HSE06+D3 gives C7H4BrNS [P21, monoclinic] (3 GPa) a V/N of 10.9 Å^3/atom.